DFT results

[r²SCAN+D3(BJ)] AlB3N2P2 (Cm), two-dimensional crystal, 2L (remark: doubtful): electron affinity χ = 3.68 eV
[TASK] hafnium diantimonide (P4/nmm), neutral Sb_Hf, 24 atoms/cell: DOS within ~0.4 eV of E_F = 0.327 states/eV per atom
[LDA] InTeS2 (R-3m), (10-10) surface, 6.5 Å film: work function = 5.21 eV
[SevenNet-l3i5 (machine-learned potential)] Ba3Be3As2PH3 (R3): volume per atom = 18.8 A^3/atom